crystal  symmetry  method  enthalpy of formation [eV per atom]  experiment
PtTe2Br6  P-1  rev-vdW-DF2  -0.29  -
In2P2S6  R3  r2SCAN+rVV10  -0.41  -
BaCdTiSe4  I-4  r2SCAN  -1.40  -
brookite titanium dioxide  -  r2SCAN  -3.32  formation enthalpy -941.8 kJ/mol (brookite, 298 K)
HfNF  Pmmn  r2SCAN+rVV10  -2.81  -
Ba3Ga3SbSi2O14  P321  r2SCAN  -2.69  -
PtZn3P2  P-4m2  r2SCAN  -0.12  -
Ni<sub>3</sub>GeTe<sub>2</sub>  P6<sub>3</sub>/mmc  PBEsol  -0.30  -